First-principles data

formula & space group & case & method & remark & result \\
\hline
dissociation of adsorbed SiHBr into adsorbed SiBr and H on Mo(321) & - & - & harmonic transition-state theory on rev-vdW-DF2 & this method missed its lab check on barriers; the path may rise further; only an estimate, as no saddle converged & log10 of the forward rate constant in s⁻¹ at 200 °C 9.7; log10 of the forward rate constant in s⁻¹ at 300 °C 10.4; log10 of the forward rate constant in s⁻¹ at 400 °C 10.8; log10 k_b (s⁻¹ per site, unit coverages) at 300 °C 13.1 \\
a shorted capacitor of polar (Pca21) Hf0.5Zr0.5O2 (001) between Si-ended MoSi2(001) electrodes & - & 8 cation planes thick, ordered alloy, tetragonal MoSi2 strained to fit the film, abrupt single-domain model, polarization counted from cubic fluorite, polarized from bottom to top, with one O vacancy in the outermost layer at the bottom interface, one per 53 Å², neutral cell & r2SCAN+rVV10 & not checked against measurements & post-relaxation distance from the vacant lattice site to the closest Zr 2.23 angstrom; post-relaxation distance from the vacant lattice site to the closest Si 2.09 angstrom; post-relaxation distance from the vacant lattice site to the closest O 2.48 angstrom; post-relaxation distance from the vacant lattice site to the closest Mo 2.28 angstrom \\
NiH⁺ + I + 2e⁻ channel in electron ionization of gaseous NiHI & - & - & ωB97M-V//ωB97X-D3(BJ) & not checked against measurements & thermochemical threshold at 0 K 10.69 eV \\
Si(111) slab with H surface coverage of 5.2 atoms per square nanometre, built from the bare (2×2) surface with adatoms and rest atoms & - & removal of one surface atom as SiH4(g), surface unit cell of 1.53 nm² & rev-vdW-DF2//r2SCAN+rVV10 & not checked against measurements; a rebuilt layer, which a real surface needn't reach; an upper bound & E_removal (easiest site found, any ligands from the surface) 5.17 eV \\
baddeleyite-type hafnium oxide & - & hafnium-site lithium, M_tot = 3 μ_B at q = +2, M_tot = 2 μ_B at q = +1 & r²SCAN & the same atoms are lower as another defect; the spin is unsure; one charge would lose its carrier to a band; depends on the cell's size; the host also self-traps holes; such barriers missed their lab check, and real ones can be far lower & height of the crossing point above the initial-state minimum in the configuration coordinate diagram, hole capture at q = +1 0.20 eV \\
bare β-Si3N4(0001) & - & N atom (in C2H6N; bonded to 2 C, and to Si of the surface) of the adsorbed product of the step SiMe3(NMe2) → SiMe3* + NMe2*, coverage 0.67 per nm² & r2SCAN on r2SCAN+rVV10 geometries & the surface is metastable, as it has a lower form; the product may have lower forms & ground-state q_Bader(N) -1.58 e; Bader charge of N with the core hole (hole charge included) -1.34 e; increase in the adsorbate's Bader electron population with the core hole (an overestimate of the charge transfer) 0.21 \\
metal-ferroelectric-metal stack of (001)-oriented P4mm KNbO3 and Pd(001) electrodes at zero bias & - & 16 cation planes thick, ending in NbO2 below and KO above, fcc Pd strained to fit the film, abrupt single-domain model, polarized toward the top interface, reached by spontaneous reversal from the opposite polarity, planes counted from the interface that the polarization points away from & r2SCAN+rVV10 & not checked against measurements & out-of-plane polar cation–anion displacement δ_z in cation plane 13 0.18 angstrom; out-of-plane polar cation–anion displacement δ_z in cation plane 14 0.11 angstrom; out-of-plane polar cation–anion displacement δ_z in cation plane 15 0.19 angstrom; out-of-plane polar cation–anion displacement δ_z in cation plane 16 -0.08 angstrom \\
amorphous In-Ga-Zn oxide (In:Ga:Zn = 2:1:1) & - & In atom (bonded to 5 O at 2.09 to 2.16 Å), defect-free, quenched sample 7 & r2SCAN with semicore states & such values missed their lab check, which had only other elements; a learned potential made the glass & ¹¹⁵In quadrupole coupling C_Q (eQV_zz/h) 200 MHz \\
AuCu3-type LuPt3 & - & at the r2SCAN equilibrium geometry & r2SCAN with spin–orbit coupling + Boltzmann transport with a constant mean free path & not checked against measurements & transverse orbital magnetoresistance Δρ/ρ at Bλ = 100 T nm (averaged over three axes) 0.63 %; transverse orbital magnetoresistance Δρ/ρ at Bλ = 1000 T nm (averaged over three axes) 23 %; orbital Δρ_∥/ρ_0 averaged over three axes at Bℓ = 100 T·nm 0.41 %; orbital Δρ_∥/ρ_0 averaged over three axes at Bℓ = 1000 T·nm 20 % \\
RhCl(PF3)2···NH3 precursor complex on the gas-phase oxidative-addition pathway to RhH(NH2)Cl(PF3)2 & - & 2S+1 = 1 & ωB97X-D3(BJ) & - & entropy relative to the separated reactants at 298 K and 1 bar -148.8 J/(mol K); total Hirshfeld charge of the reactant 1 fragment -0.24 e \\
gas-phase reaction Al(CH3)2Cp → Al(cyclo[CCHCHCHCH])(CH3) + CH4 & - & - & rev-vdW-DF2//PBE0-D3(BJ) & not checked against measurements & Δ_rH(298 K) 194.9 kJ mol⁻¹ \\
alpha-quartz SiO2 & P3221 & B on Si's site next to interstitial F, charge -1, spin 1/2, about C1 symmetry, nucleus: Si with 5 O at 1.64 to 1.84 Å, 1.84 Å from the atom with the most spin & HSE & the isotropic part lacks core polarization & eigenvalue of A(²⁹Si) closest to zero 51.4 MHz; median-magnitude eigenvalue of A(²⁹Si) 57.0 MHz; largest-magnitude principal component of A(²⁹Si) 58.2 MHz \\
interstitial Mg in amorphous Cu50Ta50 & - & optimized from starting points in the largest free-volume pockets, avg. over sites & r²SCAN & not checked against measurements; a learned potential made the glass & solution energy with respect to elemental bulk Mg 0.82 eV; solution energy at the transition state of the lowest-barrier hop (bulk Mg reference) 2.21 eV \\
gaseous GaMe3(OMe2) & - & - & PBE0-D3(BJ) & - & coordination bond length Ga-C, central atom to ligand 1.976 angstrom; coordination bond length Ga-O, central atom to ligand 2.229 angstrom; q_IAO of the central Ga 0.87 e; Bader charge of the central Ga atom 1.39 e \\
Hf0.5Zr0.5O2 in the polar orthorhombic Pca2_1 structure with Al replacing 3.12% and Y replacing 3.12% of the cations, charge-balanced by vacancies on 1.56% of the O sites & - & 0 GPa, Hf15Zr15AlYO63 quasirandom supercell, single configuration & HSE & not checked against measurements & mean optical dielectric constant 4.45 \\
amorphous In-Zn oxide (In:Zn = 1:3) & - & O atom (neighbours Zn at 1.94 Å (which has 4 O), Zn at 2.02 Å (5 O), Zn at 2.03 Å (4 O), Zn at 2.07 Å (4 O)), defect-free, quenched sample 2, 1 eV broadening, energy scale calibrated to ZnO's measured peak & r2SCAN with a full core hole & not checked against measurements; a learned potential made the glass & O K-edge XAS peak cross-section (1st of 3 peaks) 1.35 Mb; maximum cross-section σ_max of O K-edge absorption peak 2 of 3 0.43 Mb; O K-edge XANES peak cross-section (peak 3 of 3) 0.49 Mb \\
an N dangling bond (backed by three Ga) near the interface of Al2O3 on GaN(0001) & - & 1.0 Å into the GaN from interface 2, the N face, (000-1), of GaN against Al2O3, total charge +1, reaction: among the atoms of N-H + H on an anion, a step that breaks N-H, O-H, Al-O, Al-O and Al-O and forms N-H, O-Al and O-H & r²SCAN & one path at one site in one model; the reactants have a lower arrangement; not checked against measurements & energy of the initial configuration referenced to the lone neutral dangling bond, a free H2 molecule and a hole at the GaN VBM -2.72 eV \\
Ir(EtCp)(chd) adsorbed on Ir(111) precovered with 5.0 O per nm² & - & 1.61 nm² cell, chd: 1,3-cyclohexadiene & r2SCAN+rVV10//rev-vdW-DF2 & the same calculation in rev-vdW-DF2 missed its lab check on clean surfaces; an adsorbed state may be short-lived & ΔE_ads (negative for stable adsorption) -1.62 eV; ΔΔE_ads vs. clean surface (positive = weaker binding) 0.09 eV \\
Si2N2O (disilicon dinitride oxide) & Cmc21 & silicon-site zinc, charge 0, spin 1, about C1 symmetry, nucleus: Si with 1 O at 1.61 Å and 3 N at 1.71 to 1.74 Å, 1.74 Å from the atom with the most spin & r2SCAN on HSE06 geometries & - & Voronoi spin population of the atom -0.001 electrons \\
gas-phase reaction TiCl4 + HI → TiCl3I + HCl & - & - & transition-state theory with Eckart tunneling on PW6B95-D3(BJ)//ωB97X-D3(BJ) & the same calculation in ωB97M-V missed its lab check on rates & log10 of the bimolecular rate constant in cm³/(molecule·s) at 100 °C (high-pressure limit) -21.1; log10 of the bimolecular rate constant in cm³/(molecule·s) at 200 °C (high-pressure limit) -19.2; log10 of the bimolecular rate constant in cm³/(molecule·s) at 300 °C (high-pressure limit) -18.0; log10 of the bimolecular rate constant in cm³/(molecule·s) at 400 °C (high-pressure limit) -17.0 \\
adsorbed cyclo[CH(SiCl3)CHCHCHCH] on the Si-terminated IrSi(011) surface (axes b < a < c) & - & - & rev-vdW-DF2 & this method missed its lab check & ΔE_ads (negative for stable adsorption) -1.84 eV; energy of formation from HCl(g), SiH4(g), CH4(g) and H2(g) 1.60 eV \\
amorphous Ga2O3 & - & O atom (bonded to 3 Ga; 2.80 Å from the defect) at an O vacancy holding one H (charge -1; as H on metal; the missing O was bonded to 3 Ga; nearest metals Ga at 1.7 Å, Ga at 1.9 Å, Ga at 2.3 Å, Ga at 3.4 Å and Ga at 3.6 Å) & HSE06 on r2SCAN geometries & such values missed their lab check; a learned potential made the glass; metals trap two of the electrons, and in HSE06 such forms are almost never as stable as charge +1 & ¹⁷O quadrupole coupling C_Q (eQV_zz/h) 3.58 MHz \\
4H-silicon carbide & - & carbon-site lanthanum, Wyckoff 2b site, 4-fold coordinated by Si, mean neighbour distance 1.88 Å & DD-RSH-CAM & this method missed its lab check on levels & ZPL energy for hole capture by the -1 charge state 2.36 eV; lattice relaxation energy for hole capture by the -1 charge state 0.25 eV; average phonon energy for hole capture in charge state -1 80 meV; lower bound on the HR factor for hole capture at charge -1 3.1; classical nonradiative hole-trapping barrier (defect charge -1 before capture) 4.44 eV; photoluminescence peak energy for radiative recombination of a valence-band hole with the defect in charge state -1 2.11 eV \\
overlayer of (CH3)3CN on Al-terminated Al3Ta(110) & - & 1.86 nm² surface supercell & rev-vdW-DF2 & not checked against measurements; the surface itself rearranges; at best metastable in rev-vdW-DF2; may be far too high, as forms that rebuild the surface were set aside & adsorbate formation energy, averaged over all adsorbates at 5.4/nm², with respect to CH4(g), NH3(g) and H2(g) 3.93 eV \\